Calculated properties

Hf2SnTiO8 (space group Cmm2)
functional: SevenNet-0 (machine-learned potential)
bulk modulus K: 195 GPa